r²SCAN gives orthorhombic TbIrSi (Pnma) a ΔEf of -1.14 eV atom⁻¹.